First-principles data

crystal	symmetry	system	functional	non-dissociative H2O adsorption energy with the RPBE functional [eV]
tetragonal Tb4Bi3Te(001) surface	#139	-	RPBE	-0.55
tetragonal Y4AsSe3(001) surface	#139	-	RPBE	-0.49
Ba4Bi3	I-43d	(100) surface	RPBE	-0.59
tetragonal BaCu2Sb2(116) surface	#139	-	RPBE	-0.47
HfNbSn	I4/mmm	(001) surface	RPBE	-0.51
orthorhombic La3Ag4Si4(114) surface	#71	-	RPBE	-0.56
face-centered cubic Li(100) surface	-	-	RPBE	-0.49
orthorhombic TiW3(001) surface	#71	-	RPBE	-0.30
tetragonal Ta3MnRu4(100) surface	#123	-	RPBE	-0.64
B2 RuGa	Pm-3m	(110) surface	RPBE	-0.14
hexagonal Hf5CuSb3(10-10) surface	#193	-	RPBE	-0.50
tetragonal Hf3Sb(110) surface	#82	-	RPBE	-0.60
triclinic Pd13B2(103) surface	#2	-	RPBE	-0.24
tetragonal BeGeSb2(110) surface	#122	-	RPBE	-0.69
Cu12As4S13	I-43m	(110) surface	RPBE	-0.21
CaPtIn	Pnma	(210) surface	RPBE	-0.57